Calculations on a substitutional O atom (O_Ge) in α-germanium (charge -2, O relaxed off the site, like an interstitial beside a vacancy) with r²SCAN (remark: rough, as its electronic state depends on the k-points) yield an O displacement from the ideal lattice site of 1.23 Å. With rev-vdW-DF2 with HSE06 band edges, we obtain for an Al interstitial defect (Al_i) in β-gallium sesquioxide (with the pure elements as reservoirs) (remark: a lower state may be missing; an unsure finite-size correction; not checked against measurements) a defect formation energy E^f for a mid-gap Fermi level of -3.01 eV and a stable charge state q at midgap EF of 3 e.